DFT results

When a surface Ru atom (bonded to 9 Ru, and to C and W of the adsorbate; level with the adsorbate-free surface's top heavy atom; one of 2 alike) beside reacted W(CO)6 (split into C5O5W (on Ru) and CO (on Ru)) on bare Ru(0001) (coverage 0.99 per nm²) is calculated with RPBE ΔSCF on r2SCAN+rVV10 geometries (remark: its lab check passed, but had no case like this; other products may be lower), the core-level Ru 3d5/2 binding energy (from the Fermi level, calibrated to one measured line) is 279.73 eV and the core-level Ru 3d5/2 binding-energy shift (relative to the substrate's own line) is -0.27 eV.